First-principles data

We ran GGA-PBEsol on WHf [Pm-3m] (ε_biax = +0.8% in the (110) plane) and found that its density of states N(E) averaged over approximately EF ± 0.2 eV is 1.540 states/eV per atom, its Fermi-surface average of vF is 5.085 10⁵ m/s, its energy difference ΔE with respect to the unstrained lattice is 2.026 meV/atom and its mean in-plane normal stress in the tension-positive convention is 2.203 GPa.